First-principles data

Task: estimate the hybrid DFT (HSE06) result for LuIn3C6N12 (space group R3).
Answer: K_0 84 GPa

Task: estimate the DFT (PBEsol) result for Ba2MgIn3 (space group Cm).
Answer: K_0 33 GPa

Q: What does PET-OMat-S (machine-learned potential) give for Sc3Pd2Cu (space group P4/mmm)?
A: The K_0 is 100 GPa.

Task: estimate the DFT (PBEsol) result for HfRhPdSn (space group F-43m).
Answer: K_0 182 GPa

Q: What does DFT (PBEsol) give for NaZnSeH (space group R-3m)?
A: The K_0 is 35 GPa.

Q: What does DFT (PBEsol) give for YInO2S (space group P4mm)?
A: The K_0 is 96 GPa.

Task: estimate the DFT (PBEsol) result for Nb2NiSi2 (space group Immm).
Answer: K_0 216 GPa

Q: What does DFT (PBEsol) give for SrCuSF (space group P4/nmm)?
A: The K_0 is 76 GPa.

Q: What does DFT (r2SCAN) give for La2Co3Ni (space group R-3m) (remark: doubtful: it relaxed to a cell whose proportions differ from the given one's by over 8%)?
A: The K_0 is 86 GPa.

Task: estimate the DFT (PBEsol) result for LuTe (space group P-6m2).
Answer: K_0 70 GPa

Q: What does MACE-MPA-0 (machine-learned potential) give for AgCu2AsTe4 (space group I-42m)?
A: The K_0 is 41 GPa.

Task: estimate the DFT (PBEsol) result for ordered CsPbBr1.5Cl1.5 (space group Cm).
Answer: K_0 18 GPa

Q: What does PET-OMat-S (machine-learned potential) give for ordered Ba0.5Ca0.5MgIn (space group P-3m1)?
A: The K_0 is 27 GPa.

Q: What does DFT (PBEsol) give for MgAlGaSnAs4 (space group I-4)?
A: The K_0 is 60 GPa.

Q: What does DFT (PBEsol) give for V4Cr3Fe (space group C2)?
A: The K_0 is 246 GPa.

Task: estimate the DFT (r2SCAN) result for Na3LiBr4 (space group Pm-3m).
Answer: K_0 24 GPa

Q: What does PET-OMAD-S (machine-learned potential) give for ordered Cu2ZnSiSe0.5S3.5 (space group Pm)?
A: The K_0 is 85 GPa.

Q: What does PET-MAD-S 1.6 (machine-learned potential) give for ordered Mg0.25Cd0.5Zn0.25Se (space group Pm)?
A: The K_0 is 50 GPa.

Task: estimate the DFT (PBEsol) result for B3PAsSb (space group Imm2).
Answer: K_0 135 GPa

Task: estimate the DFT (PBEsol) result for ScPd4InGa2 (space group P4/mmm).
Answer: K_0 147 GPa

Task: estimate the MACE-MPA-0 (machine-learned potential) result for MnFeNi10 (space group C2/m).
Answer: K_0 197 GPa

Task: estimate the DFT (PBEsol) result for Ti2VSi2Ge (space group Cmmm).
Answer: K_0 148 GPa

Q: What does rVV10 give for ordered Al0.25Ga0.75SeF (space group P3m1)?
A: The K_0 is 33 GPa.

Q: What does DFT (PBEsol) give for TaHfMo2P4 (space group Amm2)?
A: The K_0 is 204 GPa.

Task: estimate the GFN1-xTB (tight binding) result for Ga4AlP5 (space group I-4m2).
Answer: K_0 69 GPa

Task: estimate the SevenNet-0 (machine-learned potential) result for CuTeF6 (space group Fm-3m).
Answer: K_0 72 GPa

Q: What does hybrid DFT (HSE06) give for Ca2PdNiZn (space group Imm2)?
A: The K_0 is 60 GPa.

Q: What does PET-OMat-S (machine-learned potential) give for MgRhNi2C (space group P4/mmm)?
A: The K_0 is 181 GPa.

Task: estimate the DFT (PBEsol) result for InGaAl2Sb4 (space group Cm).
Answer: K_0 50 GPa

Q: What does PET-OMat-S (machine-learned potential) give for Al2RuCu (space group Fm-3m)?
A: The K_0 is 159 GPa.

Q: What does DFT (PBEsol) give for MoNi6Al (space group P4/mmm)?
A: The K_0 is 227 GPa.

Q: What does DFT (PBEsol) give for Ba2CoSbO6 (space group Fm-3m) (remark: not the ground state)?
A: The K_0 is 142 GPa.